compound & system & functional & remark & segregation energy from an interstitial site in bulk Rh (negative if bound) (most stable site) [eV] \\
\hline
C at the Σ5 (001) twist GB in fcc Rh & A = 0.72 nm² per solute & DFT (r2SCAN) & this method missed its lab check & -0.58 \\